Simulation summary

1. MgO [Fm-3m], Nb on Mg's site, charge +2, spin 1/2, about D4h symmetry, nucleus: Mg with 6 O at 2.05 to 2.15 Å, 3.04 Å from the atom with the most spin, mean of 4 alike: DFT-HSE06 (remark: the isotropic part lacks core polarization) isotropic ²⁵Mg hyperfine coupling a -0.91 MHz, axial ²⁵Mg hyperfine coupling b (A∥ = a + 2b) -0.15 MHz